Compound  Case  Method  Remark  ΔE_B(Ni 2p3/2) relative to the substrate line [eV]
bare (010) surface of NiSi (space group Pnma, b < a and b < c)  surface Ni atom (bonded to 4 Si, and to F of the adsorbate; 0.1 Å above the adsorbate-free surface's top heavy atom) beside intact adsorbed MoF6, coverage 0.89 per nm²  RPBE ΔSCF on r2SCAN+rVV10 geometries  its lab check passed, but had no case like this; the thin slab distorts; the surface is metastable, as it has a lower form; partly dissociated, with a bond stretched by over 18%; at best metastable, as a reacted form is lower  -0.96